With PBEsol on HSE06 geometries, we obtain for Zr on C's site in C (space group Fd-3m) (charge -1, spin 1/2, about D2d symmetry, nucleus: Zr with 12 C at 1.93 to 2.60 Å, part of the defect and with the most spin) an integrated spin magnetization in the atom's Voronoi volume of 0.382 electrons.
With r²SCAN, we obtain for a N-for-C substitution complexed with an O-for-C substitution in 4H-carborundum (h and k C sites, moment 0 μB for q = +1 and 1 μB for q = 0, metastable structure for q = +1) (remark: one charge is never the lowest (negative U); this method missed its lab check) a (1+/0) charge transition level above the VBM of 2.46 eV and a (1+/0) charge transition level below the CBM of 0.15 eV.
With DD-RSH-CAM, we obtain for interstitial Fe in ordered Hf₀.₅Zr₀.₅O₂ (space group P2₁, No. 4) (alloy with an ordered atomic arrangement) (remark: a lower state may be missing; this method missed its lab check on levels) an E_ZPL (electron capture, initial charge +3) of 3.48 eV, a d_FC (electron capture, initial charge state +3) of 1.25 eV, an average phonon energy ⟨ħω⟩ for electron trapping at a defect of charge +3 of 67 meV, a classical barrier height E_b for radiationless electron capture at defect charge +3 of 1.00 eV, a luminescence band maximum for radiative capture of an electron by the defect with charge +3 of 2.23 eV and a 300 K emission peak width (FWHM) for capture of a CBM electron by the +3 charge state of 0.74 eV.
With PBEsol on rescaled r2SCAN geometries, we obtain for a free-standing 1.14 nm thick (001) film of TaP (space group I41md) (8 atomic layers, unlike faces with the top one Ta-terminated, with 9 F atoms/nm² adsorbed in an ordered layer on the top face) (remark: not checked against measurements) an E_ads per F atom (vs. ½ F₂, negative = exothermic, ZPE excluded) of -4.90 eV.
Calculations on the reaction Si-O + NH3 → Si-NH2 + H-O of one molecule with one Si-O bond in amorphous La₂Si₂O₇ network (at one 1.62 Å bond of the attacked SiO4 unit, selected for low transition-state energy, the leaving O bound to 1 Si and 2 La at 85° and 125° from the bond) with transition-state theory on r2SCAN+rVV10 (remark: not checked against measurements; a learned potential made the glass; other bonds change too; the highest of 3 saddles; includes the molecule's move from another atom, where it may react more easily; a higher saddle may lie on the way; no tunnelling or back reaction) yield a log₁₀(k_0/s⁻¹) at 25 °C, with the zero-point term absorbed into the prefactor k_0 of 13.6, a log₁₀(k_0/s⁻¹) at 400 °C, with the zero-point term absorbed into the prefactor k_0 of 13.1 and a log₁₀(k_0/s⁻¹) at 900 °C, with the zero-point term absorbed into the prefactor k_0 of 13.0.
With r²SCAN, we obtain for interstitial He (Heᵢ) diffusion in trinickel silicide (Ni₃Si) (space group Pm3̄m, No. 221) (rate-limiting transition state for 3D diffusion, He with 1 Ni and 1 Si neighbors) a Bader charge on He of -0.15 e and a volume of the He atom's Bader basin of 3.6 Å^3.
Calculations on an O atom (bonded to 3 Ga at 1.87 to 1.89 Å) in amorphous gallium zinc oxide with an atomic Ga:Zn ratio of 2:1 (undefected host, quenched structure no. 6) with LAK on r2SCAN geometries (remark: such values missed their lab check; a learned potential made the glass) yield a C_Q(¹⁷O) of 5.27 MHz.
With LAK on r2SCAN geometries, we obtain for an O atom (bonded to 1 In and 3 Zn at 1.95 to 2.22 Å) in amorphous indium zinc oxide with an atomic In:Zn ratio of 1:5 (undefected host, quenched structure no. 3) (remark: such values missed their lab check; a learned potential made the glass) a C_Q(¹⁷O) of -2.01 MHz.
With HSE06-D3(BJ)//r2SCAN+rVV10, we obtain for the etch step CF3I(g) → CF3 (on 1 In) + I (on 1 As) (CF3I breaking its C-I bond) on bare (110) facet of InAs (surface area of 1.57 nm² per cell) (remark: not checked against measurements) a forward activation barrier starting from the adsorbed reactant of 1.06 eV, a saddle-point energy relative to the separated reactants of 0.34 eV and a reverse reaction barrier of 1.12 eV.
With RPBE//rev-vdW-DF2, we obtain for the reaction SiHF* → SiH* + F* on Si/Ti-terminated Ti5Si3(0001) (remark: the program warned about an electronic state; the barrier may be too low, as DFT didn't follow the whole path) a reaction barrier measured from the adsorbed reactant of 0.14 eV.
With r2SCAN+rVV10, we obtain for the etch step (*O)3Si(OCH3) + HCl(g) → (*O)2SiCl(OCH3) + *OH (HCl breaking the Si-O back bond) on α-cristobalite SiO₂(101) with 4.9 OCH₃ per 100 Å² (simulation cell of 1.63 nm²) a Si-Cl distance at the transition state (a bond that the reaction forms) of 2.22 Å, a O-H distance at the transition state (a bond that the reaction forms) of 0.98 Å, a chlorine–hydrogen separation in the transition state for the bond that breaks of 2.07 Å and a silicon–oxygen separation in the transition state for the bond that breaks of 2.04 Å.
Calculations on a Ge-for-Zr substitution complexed with an Y-for-Zr substitution in monoclinic zirconium oxide (charge 0, spin 1/2, about C1 symmetry, nucleus: Zr with 7 O at 2.07 to 2.21 Å, 2.18 Å from the atom with the most spin) with r2SCAN on HSE06 geometries (remark: a lower, rearranged state exists) yield a ⁹¹Zr quadrupole coupling constant C_Q of -26.5 MHz and an integrated spin magnetization in the atom's Voronoi volume of -0.006 electrons.
With r2SCAN+rVV10, we obtain for the etch step (*Si)(*SiH)2SiH → the surface without it + SiH2(g) (SiH2 leaving, with its neighbour's H) on H-terminated Si(110) (one H per surface Si atom) (simulation cell of 1.25 nm²) (remark: this method missed its lab check on barriers; a spin crossing wasn't calculated; for the first to leave a perfect terrace; the products lie above the transition state; the saddle covers only part of the step) a ΔE_overall (maximum of later-state minus earlier-state energy, incl. desorption) of 5.84 eV.
With LAK on r2SCAN geometries, we obtain for an O atom (neighbours Zn at 1.98 Å (which has 5 O), In at 2.01 Å (4 O), In at 2.04 Å (4 O); 3.12 Å from the defect) at an O vacancy holding one H (charge +1; as H on metal; the missing O was bonded to 2 In and 1 Ga; nearest metals Ga at 1.8 Å, In at 2.5 Å, In at 2.5 Å, Zn at 3.2 Å and In at 3.6 Å) in amorphous In-Ga-Zn oxide (In:Ga:Zn = 5:1:6) (remark: such values missed their lab check; a learned potential made the glass) a C_Q(¹⁷O) of 5.98 MHz and an electric-field-gradient (EFG) asymmetry η of 0.39.
Calculations on cyclo[C(CH₃)N(CH₃)SiN(CH₃)]* → SiN(C(CH₃)(NCH₃))(CH₃)* on Ni(111) with r2SCAN+rVV10//rev-vdW-DF2 (remark: not checked against measurements) yield a reaction energy with each species adsorbed separately of -0.24 eV.
With PBEsol on r2SCAN geometries, we obtain for Ca on Ta's site in Ta5N6 (space group P63/mcm) (the lowest of the inequivalent sites) (remark: not checked against measurements) a Ca impurity formation energy, referenced to bulk Ca and bulk Ta of -0.41 eV.
Calculations on a Nb-for-Al substitution in alpha-aluminium oxide (space group R3̄c, No. 167) (charge +1, spin 1/2, about C1 symmetry, nucleus: Al with 6 O at 1.85 to 1.98 Å, 3.59 Å from the atom with the most spin) with r2SCAN on HSE06 geometries (remark: the isotropic part lacks core polarization) yield a ²⁷Al Fermi contact coupling A_iso of 14.0 MHz and a b(²⁷Al) = (A_∥ − A_iso)/2 of 1.06 MHz.
Calculations on a Ta atom (in Cl4Ta; bonded to 4 Cl, and to N of the surface) of the adsorbed product of the step N-H* + TaCl5 → N-TaCl4* + HCl on β-Si3N4(0001) with 6.0 NH2 and 6.0 NH per nm² (coverage 0.67 per nm²) with r2SCAN on r2SCAN+rVV10 geometries (remark: the product may have lower forms) yield a ground-state QTAIM charge of Ta of 2.46 e, a Bader charge of Ta with the core hole (hole charge included) of 2.21 e and a gain in QTAIM electron population of the adsorbate due to the core hole (exaggerates the charge transfer) of 0.52.
Calculations on SiH3SiH2 adsorbed on Ru(10-15) precovered with 2.4 Me-amd per nm² (1.69 nm² cell, Me-amd: N,N'-dimethylacetamidinate) with r2SCAN+rVV10//rev-vdW-DF2 (remark: the same calculation in rev-vdW-DF2 missed its lab check on clean surfaces; an adsorbate has partly split; an adsorbed state may be short-lived; the clean surface was searched harder than the layer; the clean surface's cell may differ in width) yield a ΔΔE_ads vs. clean surface (positive = weaker binding) of 0.17 eV.
With PBEsol + harmonic transition-state theory on rescaled r2SCAN geometries and vibrations, we obtain for interstitial Ar (Arᵢ) diffusion in ScAl (space group Pm3̄m, No. 221) (remark: not checked against measurements; the whole cell distorts at a saddle, so it may depend much on the cell's size; most of the impurity would be trapped at vacancies, so a measured diffusivity would be lower) a log₁₀ D (D in m²/s) at 100 °C of -16.2, a log₁₀ D (D in m²/s) at 400 °C of -11.6, a log₁₀ D (D in m²/s) at 800 °C of -9.5, an Arrhenius activation energy E_a of diffusion at 400 °C of 0.75 eV and a log10 D_0 (D_0 in m²/s, T = 400 °C) of -6.0.
With r2SCAN with HSE06 band edges, we obtain for a Be-for-Ca substitution in alpha-calcium difluoride (dopant-favourable growth limit, (Δμ_Be, Δμ_Ca) = (-8.53, -10.54) eV with respect to the elements) (remark: an unsure finite-size correction; not checked against measurements) an E_f(q = -3, E_F = E_VBM) of 29.70 eV.
Calculations on an O atom (bonded to 3 In and 1 Zn at 2.03 to 2.34 Å) in amorphous indium zinc oxide with an atomic In:Zn ratio of 2:1 (undefected host, quenched structure no. 8) with LAK on r2SCAN geometries (remark: such values missed their lab check; a learned potential made the glass) yield a C_Q(¹⁷O) of 2.83 MHz.
Calculations on the aqueous cleavage of the Si-O bond of Si(OH)2F-OH by two HF (associative reaction path, 1 M etchant as a preformed complex, 3 added explicit waters) with r2SCAN-D4/SMD//B3LYP-D4 (remark: this method missed its lab check) yield a free energy of the pre-reaction complex with respect to the isolated reactants at 25 °C of 13.1 kJ mol⁻¹, a first transition-state Gibbs energy referenced to infinitely separated reactants (silicon–fluorine bond formation and 4 hydrogen transfers, 25 °C) of 36.7 kJ mol⁻¹, a relative Gibbs energy of the intermediate adduct (25 °C, separated reactants taken as zero) of 10.7 kJ mol⁻¹, a Gibbs free energy of TS2 (Si–O bond cleavage) relative to the separated reactants at 25 °C of 23.2 kJ mol⁻¹ and a Gibbs energy ΔG of the post-reactive complex relative to the reactants at infinite separation (25 °C) of -13.8 kJ mol⁻¹.
With r²SCAN, we obtain for an O atom (bonded to 4 In; 3.40 Å from the defect) at an O vacancy holding one H (charge +1; as H on metal; the missing O was bonded to 4 In; nearest metals In at 2.1 Å, In at 2.2 Å, In at 2.2 Å, In at 2.4 Å and In at 3.8 Å) in amorphous indium zinc oxide with an atomic In:Zn ratio of 5:1 (remark: such values missed their lab check; a learned potential made the glass; includes a lasting rearrangement of the glass) a C_Q(¹⁷O) of 2.54 MHz and an electric-field-gradient (EFG) asymmetry η of 0.48.